Simulation summary

tetragonal CaPb2SnTe4 (P4/mmm) was studied in HSE06, where its elastic constant C13 equals 7.97 GPa, its elastic constant C33 equals 108.4 GPa, its elastic constant C44 equals 15.28 GPa, its Poisson's ratio (Hill average) equals 0.243, its longitudinal speed of sound in a polycrystal equals 3.384 km/s and its transverse speed of sound in a polycrystal equals 1.973 km/s.
rhombohedral MgGeN2 (R3m) was studied in r2SCAN+D3(BJ) (remark: doubtful), where its hole mass (harmonic mean over directions) equals 0.586 m_e.